DFT results

| crystal | space group | functional | result |
|---|---|---|---|
| trigonal Ba4RhTi3O12 | P3m1 | HSE06 | calculated E_gap 0.00 eV |
| K2MgGeTe4 | I-42m | r2SCAN+rVV10 | average QTAIM charge of K 0.79 e; average QTAIM charge of Mg 1.60 e; average QTAIM charge of Ge 0.45 e; average QTAIM charge of Te -0.91 e |
| ScRhIn4Ga | P4/mmm | r2SCAN | nearest-neighbour bond length d(Rh–In) 2.71 Å; nearest-neighbour bond length d(In–Ga) 3.07 Å; nearest-neighbour bond length d(Sc–In) 3.07 Å |
| tetragonal TaNiIrZn | I-4m2 | r2SCAN | 5d-projected local density of states at the Fermi level per eV per tantalum atom 0.20; 3d-projected local density of states at the Fermi level per eV per nickel atom 0.21; 5d-projected local density of states at the Fermi level per eV per iridium atom 0.080; 3d-projected local density of states at the Fermi level per eV per zinc atom 0.005 |
| monoclinic Tl3InNp2Se6 | C2/m | r2SCAN+rVV10 | calculated Eg^SOC 0.00 eV |
| cubic Y6Ni13Al4 | Im-3m | r2SCAN | plasma frequency 2.72 eV; rms electron group velocity at EF 3.69 ×10⁵ m/s; product of resistivity and mean free path 25.5 ×10⁻¹⁶ Ω m² |
| Cs3La2US6 | C2/m | r2SCAN+rVV10 | electron m* (∥ a) 0.50 m_0; electron m* (∥ b) 0.55 m_0; out-of-plane (⊥ ab) electron effective mass m* 0.62 m_0 |
| Na4Pt3O8 | R-3m | r2SCAN+SOC | valence-band spin splitting 0.00 meV; linear-in-k valence-band spin-splitting parameter 0.00 eV Å; spin-splitting energy ΔE (CB) 0.00 meV; conduction-band spin-splitting coefficient α 0.00 eV Å |